Calculated properties

According to r²SCAN, an O atom (bonded to 2 In and 1 Ga at 1.84 to 2.15 Å) in amorphous In-Ga-O with In:Ga = 2:1 (pristine, quenched model 6) (remark: such values missed their lab check; a learned potential made the glass) has a C_Q(¹⁷O) of 5.09 MHz and an asymmetry η_Q of the quadrupole coupling tensor of 0.37.
At the HSE06 on r²SCAN geometries level, a Ga atom (bonded to 5 O; 3.59 Å from the defect) at an O vacancy holding one H (charge -1; as H on metal; the missing O was bonded to 1 In, 1 Ga and 1 Zn; nearest metals Ga at 1.7 Å, Zn at 1.7 Å, In at 2.4 Å, Ga at 2.6 Å and In at 2.9 Å) in amorphous-phase InGaZnO4 (remark: such values missed their lab check; a learned potential made the glass; it may ionize in a larger cell; metals trap two of the electrons, and in HSE06 such forms are almost never as stable as charge +1; the sign means little, as η is near 1) shows a C_Q (e²qQ/h) of ⁷¹Ga of -11.4 MHz.
At the optB86b-vdW on r²SCAN geometries level, vacancy-assisted Nb migration in Mo3Si (Pm-3n, No. 223) (at a Mo lattice site with a paired Mo vacancy, rich limits bounded by the pure elements or by spontaneously forming vacancies, no competing compounds included) (remark: the same calculation in r2SCAN missed its lab check; diffusion in real samples may be far faster) shows an E_a for diffusion, equilibrium c_v, Mo-rich of 5.23 eV and an E_a for diffusion, equilibrium c_v, Si-rich of 4.82 eV.
At the optB88-vdW on rev-vdW-DF2 geometries level, an ordered monolayer of the silanetriol C7H10O3Si (O-H* + R-Si(OH)3 → O-Si(OH)2R* + H2O, R = benzyl) on β-Si3N4(0001) (6.0 OH/nm², 6.0 NH/nm²) (2 molecules/nm², 1 per cell) (remark: this kind of calculation missed its lab check; such changes were mostly too negative; the silanes aren't cross-linked) shows a work function change upon coating (vacuum level shift, no band bending) of -0.80 eV.
According to PBEsol on HSE06 geometries, the Mg-Mg pair (Mg_{Al}–Mg_{Al}) in wurtzite AlN (charge +1, spin 3/2, about C1 symmetry, nucleus: Mg with 4 N at 1.97 to 2.12 Å, part of the defect, 2.09 Å from the atom with the most spin) (remark: not a gapped ground state in this method; the isotropic part lacks core polarization) has an isotropic hyperfine constant a(²⁵Mg) of 2.85 MHz and an anisotropic ²⁵Mg hyperfine coupling constant b (A∥ = a + 2b) of 0.42 MHz.
At the r²SCAN level, a Ga atom (bonded to 4 O at 1.83 to 1.90 Å) in amorphous In-Ga-Zn-O (In:Ga:Zn = 5:1:6) (pristine, quenched model 5) (remark: such values missed their lab check; a learned potential made the glass) shows a C_Q (e²qQ/h) of ⁷¹Ga of -10.3 MHz and an asymmetry η_Q of the quadrupole coupling tensor of 0.86.
According to r²SCAN+rVV10, aniline adsorbed on chlorinated α-Al2O3(0001), with 5.1 terminal Cl and 5.1 bridging OH per nm² (undissociated, 0.73 molecules/nm²) (remark: distant slab atoms move, so it may depend on the cell's size; at best metastable, as a reacted form is lower in r2SCAN+rVV10) has a shortest N_ads–Al_surf bond distance of 2.04 Å, a shortest hydrogen bond donated by the adsorbate's N-H group, H···O distance of 2.29 Å, a largest C-N bond length change upon adsorption of 0.073 Å, a largest N-H bond length change upon adsorption of 0.016 Å and a largest change in d(C–C) from the free to the adsorbed molecule of -0.015 Å.
According to transition-state theory with Eckart tunneling on r²SCAN-D4//ωB97X-D3(BJ), the gas-phase protolysis Ru(C2H5)Cp(CO)2 + CH3SH → Ru(CH3S)Cp(CO)2 + C2H6 (remark: the same calculation in ωB97M-V missed its lab check on rates) has a log10 of the bimolecular rate constant in cm³/(molecule·s) at 100 °C (high-pressure limit) of -39.7, a log10 of the bimolecular rate constant in cm³/(molecule·s) at 200 °C (high-pressure limit) of -34.4, a log10 of the bimolecular rate constant in cm³/(molecule·s) at 300 °C (high-pressure limit) of -31.0 and a log10 of the bimolecular rate constant in cm³/(molecule·s) at 400 °C (high-pressure limit) of -28.5.
At the transition-state theory on rev-vdW-DF2//r²SCAN+rVV10 level, the reaction O-H* + WF6 → O-WF5* + HF (first ligand exchange) on hydroxylated rutile SnO2(110) with 4.7 terminal OH and 4.7 μ-OH per nm² (periodic surface cell, 1.29 nm²) (remark: r2SCAN+rVV10 missed its lab check on barriers; sensitive to the slab's thickness; the products lie above the transition state) shows a log rate (base 10, s⁻¹ per free site) with the gas at 1 Torr as the initial state, at 100 °C of 2.1, a log rate (base 10, s⁻¹ per free site) with the gas at 1 Torr as the initial state, at 200 °C of 1.8, a log rate (base 10, s⁻¹ per free site) with the gas at 1 Torr as the initial state, at 300 °C of 1.7, a log rate (base 10, s⁻¹ per free site) with the gas at 1 Torr as the initial state, at 400 °C of 1.6, a log10 of the rate coefficient in s⁻¹ for the barrier crossing out of an intermediate at 100 °C of 4.4 and a log10 of the rate coefficient in s⁻¹ for the barrier crossing out of an intermediate at 200 °C of 6.4.
At the HSE06 level, the Al-Li pair (Al_{Ga}–Li_{Ga}) in wurtzite GaN (P63mc, No. 186) (charge -1, spin 1/2, about C1 symmetry, nucleus: N with 4 Ga at 1.95 to 1.96 Å, 2.99 Å from the atom with the most spin, the lower in isotropic coupling's size of 2 such) shows an a_iso(¹⁴N) of 4.01 MHz, a ¹⁴N anisotropic hyperfine constant b (A∥ = a + 2b) of 2.45 MHz, a quadrupolar coupling constant C_Q for nitrogen-14 of 0.20 MHz, an asymmetry of the EFG tensor of 0.27, an atomic spin population (Voronoi partitioning) of 0.042 electrons and a s contribution to the site's PAW-sphere spin magnetisation of 0.002 electrons.
At the r²SCAN+rVV10 level, monolayer-H-terminated 4H-SiC(0001), one H per surface Si atom, after adsorbing 12.2 H per nm² (0.98 nm^2 surface supercell) (remark: a rebuilt layer, which a real surface needn't reach; from a provisional projection; on the hexagonally stacked one of this polytype's two terraces) shows a mean ICOHP for H-C pairs where the added H binds to 1 C of -8.50 eV and a ⟨ICOBI⟩(H–C), added H, CN_C = 1 of 0.92.
At the r²SCAN level, vacancy-assisted diffusion of substitutional B on Ga sites in zinc-blende GaSb (F-43m, No. 216) (path: the lowest for long-range travel, charge -3) (remark: not checked against measurements) shows a lowest eigenvalue of the saddle-point elastic dipole tensor relative to the orientation-averaged ground state (positive for lattice expansion) of -6.3 eV, an intermediate principal value of the saddle-point elastic dipole tensor relative to the orientation-averaged ground state (positive = expansive) of 2.8 eV and a largest principal value of the saddle-point elastic dipole tensor relative to the orientationally averaged ground-state dipole tensor (positive for lattice expansion) of 4.6 eV.
At the RPBE//rev-vdW-DF2 level, the surface reaction SiH3OCH3* → CH3O* + SiH3* on the Si termination of HfSi(210) indexed with b < c < a shows an activation energy from the adsorbed reactant of 0.28 eV and an apparent activation energy relative to the gas-phase reactant of -0.46 eV.
At the level of a collision-limit estimate on ωB97M(2)//PBE0-D3(BJ), the gas-phase reaction W(CO)5(PF3) → W(CO)4(PF3) + CO (remark: not checked against measurements) shows a log10 k_∞ (s⁻¹), upper bound, 200 °C of -3.6, a log10 k_∞ (s⁻¹), upper bound, 300 °C of 0.3 and a log10 k_∞ (s⁻¹), upper bound, 400 °C of 2.9.
According to ωB97M-V//ωB97X-D3(BJ), the ligand redistribution GeCl4(g) + BBr3(g) → GeBrCl3(g) + BBr2Cl(g) has an Eckart κ(T) for the highest transition state at T = 100 °C of 1, an Eckart κ(T) for the highest transition state at T = 200 °C of 1, an Eckart κ(T) for the highest transition state at T = 300 °C of 1 and an Eckart κ(T) for the highest transition state at T = 400 °C of 1.
At the r²SCAN with a full core hole level, an O atom (neighbours Zn at 1.92 Å (which has 4 O), Zn at 2.07 Å (5 O), In at 2.08 Å (5 O)) in amorphous In-Zn-O with In:Zn = 5:1 (non-defective cell, melt-quench realization 7, spectrum broadened by 1 eV, photon energies calibrated using the experimental ZnO peak) (remark: not checked against measurements; a learned potential made the glass) shows a σ_peak of the O K-edge absorption (single peak) of 1.06 Mb.
At the r²SCAN+rVV10 with PBEsol's Born charges and ε∞ level, anatase TiO2 co-doped with 1 In and 1 Ta on Ti sites per 16 formula units (lowest-energy arrangement found, stress-free relaxation, space group Pm, anatase axes a ≤ b, mechanically clamped single domain at 0 K) (remark: this method missed its lab check; functionals disagree on whether it's polar) shows a lowest principal value of the static dielectric constant κ of 24.8, a middle principal value of the diagonalised static permittivity tensor of 65.1 and an ε_static (largest eigenvalue) of 87.3.
At the RPBE-D3//r²SCAN+rVV10 level, MeOH adsorbed on Ge(111), with one Cl on each top Ge atom (undissociated, 0.80 molecules/nm²) (remark: not checked against measurements) shows an adsorption energy E_ads (negative = exothermic) of -0.20 eV.
According to HSE06, Mg migration by the vacancy mechanism in zinc-blende ZnS (F-43m) (path: the lowest for long-range travel, on Zn's site, paired with a vacancy of Zn, charge -2) (remark: a rival form or path lies close; not checked against measurements) has a lowest eigenvalue of the saddle-point elastic dipole tensor relative to the orientation-averaged ground state (positive for lattice expansion) of -5.3 eV, an intermediate principal value of the saddle-point elastic dipole tensor relative to the orientation-averaged ground state (positive = expansive) of -1.5 eV and a largest principal value of the saddle-point elastic dipole tensor relative to the orientationally averaged ground-state dipole tensor (positive for lattice expansion) of 2.3 eV.
At the r²SCAN with half a core hole level, an O atom (neighbours Ga at 1.85 Å (which has 5 O), In at 2.08 Å (5 O), In at 2.11 Å (5 O)) in amorphous In-Ga-Zn oxide (In:Ga:Zn = 10:1:1) (defect-free, quenched sample 7, 1 eV broadening, energy scale calibrated to ZnO's measured peak) (remark: not checked against measurements; a learned potential made the glass) shows an O K-edge absorption cross section at the 1st of 2 peaks of 1.09 Mb and a σ_peak (O K-edge, 2nd of 2 peaks) of 1.00 Mb.
At the DD-PBE0 on HSE06 geometries level, Pt on Si's site next to interstitial Na in diamond cubic Si (Fd-3m) (charge 0, spin 1/2, about C1 symmetry, nucleus: Si with 3 Si at 2.28 to 2.50 Å, 1 Pt at 2.37 Å and 1 Na at 2.56 Å, 2.37 Å from the atom with the most spin) (remark: the ground state is unsure; the isotropic part lacks core polarization) shows an isotropic hyperfine interaction with the ²⁹Si nucleus of -23.3 MHz and an A_dip(²⁹Si) (A∥ = A_iso + 2A_dip) of -4.51 MHz.
According to ωB97M-V/SMD//B3LYP-D4, Ge-Si bond breaking by H2O in the water-solvated Ge(OH)F2-SiH3 cluster model of SiGe (associative route in pure H₂O, 3 explicit waters in addition to the reactants) (remark: this method missed its lab check) has a relative Gibbs energy of the pre-reactive complex (25 °C, separated reactants as zero) of 12.1 kJ mol⁻¹, a ΔG_TS1 referenced to the separate reactants (Ge–O bond making and H transfer, T = 25 °C) of 48.6 kJ mol⁻¹, a ΔG_IM relative to the sum of the isolated reactants (adduct intermediate, T = 25 °C) of 25.0 kJ mol⁻¹, a Gibbs free energy ΔG at 25 °C of the second transition state, in which the Ge–Si bond breaks and H is transferred, referenced to infinitely separated reactants of 194.6 kJ mol⁻¹ and a product-complex free energy at 25 °C, referenced to the free reactants of 5.6 kJ mol⁻¹.
According to r²SCAN, interstitial F in Ta4N3 (I4/mmm) (most stable site, F next to 5 Ta and 3 N) has a nearest F–Ta separation of 2.03 Å, a nearest F–N separation of 2.56 Å and a d(F–nearest ideal Ta site) of 1.52 Å.
According to RPBE//rev-vdW-DF2, the reaction SiH3CH3* → SiH2CH3* + H* on Si-terminated MnP-type RhSi(011) (axes b < a < c) precovered with 10.1 F per nm² (1.58 nm² cell) (remark: the layer has a lower arrangement that the search missed; the surface itself rearranges; counts from the reactant's rearranged layer; may include a further rebuilding of the surface; the barrier may be too low, as DFT didn't follow the whole path; any barrier to entering the layer is left out) has an apparent activation energy relative to the gas-phase reactant of 0.43 eV.